First-principles data

gas-phase dissociative ionization e⁻ + AlH2(OSiMe3) → AlH2⁺ + OSiMe3 + 2 e⁻ | r²SCAN-D4//ωB97X-D3(BJ) (remark: not checked against measurements) | thermochemical reaction threshold ΔE(0 K) 12.79 eV
the gas-phase dissociative electron attachment e⁻ + CoCl2(AsH3) → CoCl(AsH3) + Cl⁻ | ωB97M-V//ωB97X-D3(BJ) (remark: not checked against measurements) | thermochemical reaction threshold ΔE(0 K) -0.06 eV
the gas-phase dissociative electron attachment e⁻ + SiF(NH2)2 → Si(NH2)2 + F⁻ | r²SCAN-D4//ωB97X-D3(BJ) (remark: not checked against measurements) | thermochemical reaction threshold ΔE(0 K) 1.50 eV
dissociative electron capture by gaseous MoCl2Br to give MoClBr⁻ and atomic chlorine | B2GP-PLYP-D3(BJ)//ωB97X-D3(BJ) (remark: not checked against measurements) | thermochemical reaction threshold ΔE(0 K) 1.52 eV
dissociative electron capture by gaseous SO2Cl2 to give SOCl2⁻ and atomic oxygen | PBE0-D3(BJ)//ωB97X-D3(BJ) (remark: not checked against measurements) | thermochemical reaction threshold ΔE(0 K) 1.49 eV
the gas-phase dissociative ionization e⁻ + HfFCl3 → HfCl3⁺ + F + 2 e⁻ | CCSD(T)//ωB97X-D3(BJ) (remark: not checked against measurements) | thermochemical reaction threshold ΔE(0 K) 14.66 eV
the gas-phase dissociative ionization e⁻ + WCl5(NHMe) → WCl5 + NHMe⁺ (rearranged) + 2 e⁻ | r²SCAN-D4//ωB97X-D3(BJ) (remark: not checked against measurements) | thermochemical reaction threshold ΔE(0 K) 8.51 eV
the gas-phase dissociative electron attachment e⁻ + ReBr5 → ReBr4 + Br⁻ | B2GP-PLYP-D3(BJ)//ωB97X-D3(BJ) (remark: not checked against measurements) | thermochemical reaction threshold ΔE(0 K) -0.93 eV
electron-impact ion-pair formation from gas-phase VH3 giving rearranged VH2⁺ and H⁻ | B2GP-PLYP-D3(BJ)//ωB97X-D3(BJ) (remark: not checked against measurements; an electronic state is unsure) | thermochemical reaction threshold ΔE(0 K) 8.24 eV
the gas-phase dissociative ionization e⁻ + AlH(NEt2) → AlH + NEt2⁺ (rearranged) + 2 e⁻ | B2GP-PLYP-D3(BJ)//ωB97X-D3(BJ) (remark: not checked against measurements) | thermochemical reaction threshold ΔE(0 K) 7.56 eV
dissociative electron capture by gaseous SnF2(NH2) to give SnF(NH2)⁻ and atomic fluorine | r²SCAN-D4//ωB97X-D3(BJ) (remark: not checked against measurements) | thermochemical reaction threshold ΔE(0 K) 2.52 eV
electron-attachment-induced CH3 loss from gas-phase C2H5F giving CH2F⁻, parent molecule: fluoroethane | r²SCAN-D4//ωB97X-D3(BJ) (remark: not checked against measurements) | thermochemical reaction threshold ΔE(0 K) 3.58 eV
dissociative electron capture by gaseous GeO(OH) to give Ge(OH)⁻ and atomic oxygen | B2GP-PLYP-D3(BJ)//ωB97X-D3(BJ) (remark: not checked against measurements) | thermochemical reaction threshold ΔE(0 K) 3.39 eV
the gas-phase ion-pair formation e⁻ + SbEtCl2 → SbEtCl⁺ + Cl⁻ + e⁻ | ωB97M-V//ωB97X-D3(BJ) (remark: not checked against measurements) | thermochemical reaction threshold ΔE(0 K) 7.68 eV
gas-phase dissociative ionization e⁻ + Ni(CO)2(py) → Ni(CO)(py) + CO⁺ + 2 e⁻, py: pyridine | ωB97M-V//ωB97X-D3(BJ) (remark: not checked against measurements) | thermochemical reaction threshold ΔE(0 K) 15.26 eV
appearance of H⁺ from gaseous CHCl under electron impact (co-products: CCl + 2 e⁻) | PBE0-D3(BJ)//ωB97X-D3(BJ) (remark: a ground state's spin is unsure) | thermochemical reaction threshold ΔE(0 K) 16.85 eV
gas-phase electron–CoOBr2 collision process yielding the CoBr2⁺ fragment ion, a neutral O atom and 2 free electrons | PBE0-D3(BJ)//ωB97X-D3(BJ) (remark: not checked against measurements; a ground state's spin is unsure) | thermochemical reaction threshold ΔE(0 K) 11.72 eV
gas-phase electron–WCl2Br3 collision process yielding the WCl2Br2⁺ fragment ion, a neutral Br atom and 2 free electrons | PBE0-D3(BJ)//ωB97X-D3(BJ) (remark: not checked against measurements) | thermochemical reaction threshold ΔE(0 K) 10.04 eV
gas-phase dissociative ionization e⁻ + Mo(OEt) → Mo⁺ + OEt + 2 e⁻ | B2GP-PLYP-D3(BJ)//ωB97X-D3(BJ) (remark: not checked against measurements; a structure keeps a stray imaginary mode) | thermochemical reaction threshold ΔE(0 K) 10.12 eV
the gas-phase dissociative electron attachment e⁻ + GeH3(OtBu) → GeH2(OtBu) + H⁻ | r²SCAN-D4//ωB97X-D3(BJ) (remark: not checked against measurements) | thermochemical reaction threshold ΔE(0 K) 2.67 eV
electron-impact cracking of SiF3(NiPr2) gas to SiF3⁺ + NiPr2 + 2e⁻ | ωB97M-V//ωB97X-D3(BJ) (remark: not checked against measurements) | thermochemical reaction threshold ΔE(0 K) 13.59 eV
the gas-phase dissociative electron attachment e⁻ + GeCl3(OSiH3) → GeCl2(OSiH3) + Cl⁻ | PBE0-D3(BJ)//ωB97X-D3(BJ) (remark: not checked against measurements) | thermochemical reaction threshold ΔE(0 K) 0.30 eV
the gas-phase dissociative ionization e⁻ + Mo(CO)(PF3) → Mo(PF3) + CO⁺ + 2 e⁻ | B2GP-PLYP-D3(BJ)//ωB97X-D3(BJ) (remark: not checked against measurements; a ground state's spin is unsure) | thermochemical reaction threshold ΔE(0 K) 16.14 eV
the gas-phase dissociative ionization e⁻ + NClBr → NCl + Br⁺ + 2 e⁻ | r²SCAN-D4//ωB97X-D3(BJ) (remark: not checked against measurements) | thermochemical reaction threshold ΔE(0 K) 13.33 eV
appearance of Br⁺ from gaseous GeBrI under electron impact (co-products: GeI + 2 e⁻) | ωB97M-V//ωB97X-D3(BJ) (remark: not checked against measurements) | thermochemical reaction threshold ΔE(0 K) 14.98 eV
the gas-phase ion-pair formation e⁻ + MnCl(CO)4 → MnCl(CO)3⁻ + CO⁺ + e⁻ | r²SCAN-D4//ωB97X-D3(BJ) (remark: not checked against measurements; the double hybrid and the other functionals disagree) | thermochemical reaction threshold ΔE(0 K) 12.66 eV
dissociative ionization of gaseous Co(SiH3)(CO)3 by electron impact to give Co(SiH3)(CO)2 + CO⁺ + 2 e⁻ | r²SCAN-D4//ωB97X-D3(BJ) (remark: not checked against measurements; the double hybrid and the other functionals disagree; a ground state's spin is unsure) | thermochemical reaction threshold ΔE(0 K) 16.09 eV
gas-phase dissociative ionization e⁻ + Si(OH)2(OMe)2 → Si(OH)(OMe)2⁺ + OH + 2 e⁻ | r²SCAN-D4//ωB97X-D3(BJ) (remark: not checked against measurements) | thermochemical reaction threshold ΔE(0 K) 12.02 eV
polar dissociation of an isolated MoO2ClBr molecule to MoO2Cl⁺ and Br⁻ by electron impact | PBE0-D3(BJ)//ωB97X-D3(BJ) (remark: not checked against measurements) | thermochemical reaction threshold ΔE(0 K) 9.70 eV
dissociative ionization of gaseous Fe(CO)3(OH2) by electron impact to give Fe(CO)3 + H2O⁺ + 2 e⁻ | ωB97M-V//ωB97X-D3(BJ) (remark: not checked against measurements) | thermochemical reaction threshold ΔE(0 K) 13.23 eV
gas-phase ion-pair formation e⁻ + Co(CO)2(NO)(CNMe) → Co(CO)2(NO)⁺ + CNMe⁻ (as loosely held pieces) + e⁻, CNMe: methyl isocyanide | B2GP-PLYP-D3(BJ)//ωB97X-D3(BJ) (remark: not checked against measurements) | thermochemical reaction threshold ΔE(0 K) 9.28 eV
electron-impact cracking of P(SH)2 gas to P(SH)⁺ + SH + 2e⁻ | B2GP-PLYP-D3(BJ)//ωB97X-D3(BJ) (remark: not checked against measurements) | thermochemical reaction threshold ΔE(0 K) 10.95 eV